Simulation summary

Crystal; Symmetry; Functional; Calculated absolute deviation of the optical gap from 5.2 eV [eV]
LiLa2TaO6; C2/m; derived from G0W0 with the Bethe-Salpeter equation (from r²SCAN); 0.34
RbAlS2; C2/c; derived from G0W0 with the Bethe-Salpeter equation (from r²SCAN); 0.12
cubic potassium calcium bromide; No. 221; derived from G0W0 with the Bethe-Salpeter equation (from r²SCAN); 0.83